Simulation summary

CaZnHf2N4 [R3m]; DFT-r2SCAN; E_form -1.47 eV per atom
ScB₃S₆ [P31c, trigonal]; r2SCAN+rVV10; magnetic moment 0.00 Bohr magnetons per atom
CsLiMgH4 [I4/mmm]; DFT-r2SCAN; magnetic moment 0.00 Bohr magnetons per atom
Mn2VI6 [Pnnm]; DFT-HSE06; E_form -0.93 eV per atom
YZn₂ [Imma, orthorhombic]; DFT-r2SCAN; shear modulus of elasticity 46 GPa; Young's modulus (Y) 115 GPa
Ba₂NiIrO₆ [R3̄m, rhombohedral]; DFT-r2SCAN; E_form -1.91 eV per atom
Co₃C₂ [Immm, orthorhombic]; DFT-r2SCAN; mean atomic volume 9.7 Å³/atom
Ni2Pt3 [P-1]; DFT-r2SCAN; mass per unit volume 17.03 g cm⁻³; decomposition energy (negative if stable) 40 meV/atom; cohesive energy 5.36 eV per atom; N(EF) 0.83 per eV per atom
MgNi5As4 [Pmmn]; r2SCAN+rVV10; magnetic moment 0.00 Bohr magnetons per atom
VCo₄H₅ [I4/m, tetragonal]; DFT-r2SCAN; bulk modulus B 201 GPa
(051)-oriented Rb₂TlBi₂F₁₀ surface [Pmmm, orthorhombic]; DFT-r2SCAN; surface formation energy 0.22 J m⁻²
YAgTa2Te6 [P3]; r2SCAN+rVV10; mass per unit volume 7.63 g cm⁻³; decomposition energy (negative if stable) 59 meV/atom; cohesive energy 4.55 eV per atom; N(EF) 0.40 per eV per atom